Crystal	Space group	Case	Theory	Average volume per atom [A^3/atom]
CsTcF6	No. 166	-	r²SCAN	18.1
Rh4AuIn3	No. 123	-	PET-OMat-S (machine-learned potential)	16.7
Zn2CdS3	No. 36	-	GGA-PBEsol	21.0
PoBiBr	P3m1	+2% uniaxial strain along [11-20]	rev-vdW-DF2	36.0